First-principles data

| crystal | system | method | remark | BE(C 1s) relative to the Fermi edge with single-line experimental calibration [eV] |
|---|---|---|---|---|
| Ru(0001)-p(2×2)-O (θ = 1/4, hcp sites) | C atom (bonded to 3 H and C) of intact adsorbed HNEtMe, adsorption density 0.99 nm⁻² | RPBE ΔSCF on r2SCAN+rVV10 geometries | its lab check passed, but had no case like this; the hole is probably overscreened in this small cell | 285.38 |
| uncovered (0001) face of cobalt | C atom (bonded to O and Co, and to 3 Co of the surface; one of 2 alike) of intact adsorbed CoCp(CO)2, adsorption density 1.19 nm⁻² | RPBE ΔSCF on r2SCAN+rVV10 geometries | its lab check passed, but had no case like this | 285.38 |